When a random distribution of Si on the Mo sublattice of MoSi₂ in I4/mmm, No. 139 (10% of Mo sites, equivalent to 3.2 per 100 total lattice sites) is calculated with PBEsol, the shortest Mo–Mo distance is 3.10 Å, the minimum Mo–Si nearest-neighbor distance is 2.49 Å and the shortest Si–Si distance is 2.36 Å.